Calculated properties

crystal; symmetry; functional; remark; ΔEf [eV/atom]
BaCa₃Zr₂Ti₂O₁₂; R3m; LAK; doubtful: it includes the strain energy of another functional's geometry; -3.47
Ti₂MoFe; P4/mmm; PET-OMat-S (machine-learned potential); -; -0.21
CrNi₅; P6̄2m; SevenNet-l3i5 (machine-learned potential); -; -0.07
ZnIn₂GeN₄; I4̄2m; PBEsol; -; -0.11
Pd₄In₃Al; P4/mmm; HSE06; doubtful: it includes the strain energy of another functional's geometry; -0.80
NiSnBi; R3̄m; LDA; doubtful: it includes the strain energy of another functional's geometry; 0.01
LaIrAs₂; R3̄m; r2SCAN+SOC; doubtful: it includes the strain energy of another functional's geometry; -1.05
KInTe₂; I4/mcm; vdW-DF3-opt1; -; -0.74
Au₃CuGa₂; Pmmn; PBEsol; -; -0.17
SnGeO₄; I4₁md; PBEsol; -; -1.70
Sr₃RuC₄; C2/m; PBEsol; -; 0.03
SrCoSeO₆; P312; PBEsol; -; -1.45
Rb₅KAsBi; P3m1; HSE06; -; -0.34
YCoSn; Pnma; PBEsol; -; -0.55
Y4HfCN4; I4/m; r2SCAN; -; -1.77
Cd2ZnS2Te; P3m1; r2SCAN; -; -0.66
Ba₄Y₄Sb₃As; Amm2; r2SCAN; -; -1.02
NbVMo3; Cmcm; PET-MAD-S 1.6 (machine-learned potential); -; -0.08
CoNi₂Cu₃Al₆; Cmmm; PBEsol; -; -0.45
Ti₄Nb₃Pt₂; P3̄m1; AM05; doubtful: it includes the strain energy of another functional's geometry; -0.51
NaAg₃ZrSe₃S; R3m; MACE-MPA-0 (machine-learned potential); -; -0.71
TaNb₄Ti₂C₇; R3̄m; HSE06; -; -0.80
Y₂Pd₂Pt₄Si; C2/m; PBEsol; -; -1.04
Ba₂VS₄; I4/mmm; MACE-MPA-0 (machine-learned potential); -; -1.55
V₃Mo₂Cr₄; P3̄m1; MACE-MPA-0 (machine-learned potential); -; -0.04
NaAuO₂; Cmcm; SevenNet-0 (machine-learned potential); -; -0.77
VZn₃Ga₃; R3̄m; GAM; -; -0.12
BaSrZn₆In; P3m1; SevenNet-l3i5 (machine-learned potential); -; -0.22
Ca₄Mn₅CuNi₂As₈; Fmm2; r2SCAN; -; -0.63
Hf₂Zr₆SiCN₄; C2; mBEEF; doubtful: it includes the strain energy of another functional's geometry; -1.18
SmAu₂Si₂; I4/mmm; PET-OMat-S (machine-learned potential); -; -0.63
AlB2-type YB2; P6/mmm; SG4; doubtful: it includes the strain energy of another functional's geometry; -0.63